Computed values

| compound | system | functional | remark | result |
|---|---|---|---|---|
| the reaction CH2CCHC(CH2)OH* → CH2CCHC(CH2)O* + H* on Mo(111) | - | RPBE//rev-vdW-DF2 | - | transition-state energy relative to the adsorbed reactant 0.19 eV; E_TS − E(gas-phase reactant) -2.02 eV |
| the reaction SiHCl3* → SiHCl2* + Cl* on Ru(0001) | - | r2SCAN+rVV10//rev-vdW-DF2 | the same calculation in rev-vdW-DF2 missed its lab check; it probably has a faster way to split; the saddle is mainly another motion than the bond's breaking; further bonds break past the saddle | transition-state energy relative to the adsorbed reactant 0.19 eV; E_TS − E(gas-phase reactant) -0.64 eV |
| reaction Rh(acac)(cod)* → Rh(cod)* + acac* on Rh(111) precovered with 0.6 acac per nm² | 1.57 nm² cell, acac: acetylacetonate, cod: 1,5-cyclooctadiene | RPBE//rev-vdW-DF2 | DFT didn't follow the whole path; the reactant is unbound in this method, so this means little | transition-state energy relative to the adsorbed reactant 0.20 eV |
| loss of one H atom from adsorbed CH₂C to the Ir(111) surface, leaving CHC* and H*, at an iodine precoverage of 3.9 atoms per nm² | 1.03 nm² cell | optB88-vdW//rev-vdW-DF2 | the same calculation in rev-vdW-DF2 missed its lab check on clean surfaces' barriers | transition-state energy relative to the adsorbed reactant 1.57 eV; E_TS − E(separately adsorbed products) 0.64 eV; E_TS(covered) − E_TS(clean), both relative to the gas phase 0.46 eV |
| the reaction CHCCH* → CHCC* + H* on N-terminated ε-TaN(10-11) | - | optB88-vdW//rev-vdW-DF2 | the same calculation in rev-vdW-DF2 missed its lab check | transition-state energy relative to the adsorbed reactant 0.80 eV |